Calculated properties

Crystal & Space group & System & Theory & Remark & Result \\
\hline
BaPdInSn2 & I4mm & - & HISS & - & DOS near E$_F$ (about ±0.2 eV) 0.306 states/eV per atom \\
orthorhombic Cu$_3$ZnAl$_2$(001) surface & #74 & 18.8 Å thick & DFT (r2SCAN) & - & surface formation energy 1.10 J m⁻² \\
CaNi2Ga2 & I4/mmm & neutral Ga vacancy, 25-atom cell & DFT-PBEsol & - & DOS near E$_F$ (about ±0.4 eV) 0.606 states/eV per atom \\
orthorhombic Pd$_6$Au$_5$Al(001) surface & #71 & 18.7 Å thick & r2SCAN+SOC & - & DOS near E$_F$ (about ±0.2 eV) 0.327 states/eV per atom \\
orthorhombic Mg$_5$Y$_6$Bi & #71 & neutral Bi-on-Mg antisite (Bi$_\text{Mg}$) (site 1 of 3), vs. pure elements, 24 atoms/cell & PET-OMAD-S (machine-learned potential) & - & formation enthalpy -1.46 eV \\
V6IrAl & Pm-3 & neutral Ir-on-Al antisite, 32-atom cell, from the pure elements & LAK & doubtful: it includes the strain energy of another functional's geometry & formation enthalpy -1.35 eV \\
hexagonal La$_2$YScO$_6$ & #187 & - & hybrid DFT (HSE06) & - & volume per atom 19.5 Å³/atom \\
tetragonal CaAu$_6$Ge$_2$ & #123 & - & hybrid DFT (HSE06) & - & DOS near E$_F$ (about ±0.4 eV) 0.253 states/eV per atom \\
hexagonal LaPt$_2$Ag$_3$ & #191 & Sr atom occupying a La lattice site (Sr$_\text{La}$), on 1 of 6 sublattice sites & DFT (r2SCAN) & - & length of lattice vector a 5.473 Å; unit cell dimension c 4.616 Å; doped-site bond distance d$_{avg}$, averaged over the 6 nearest neighbours 3.244 Å; relative change in mean atomic volume 0.255 % \\
hexagonal HfWRuC & #187 & neutral C self-interstitial (C$_\text{i}$), vs. pure elements, 32 atoms/cell & DFT-PBEsol & - & formation enthalpy -0.01 eV \\
orthorhombic RbTlAu$_2$I$_4$(010) surface & #23 & 4.3 Å thick & DFT (r2SCAN) & - & avg. NN distance r$_{NN}$ 2.835 Å; slab thickness d between the centres of the outermost atoms 3.343 Å; shortest interatomic contact 2.581 Å \\
orthorhombic Ti$_5$TaRu$_6$ & #71 & - & hybrid DFT (HSE06) & - & calculated VBM–CBM gap 0.00 eV \\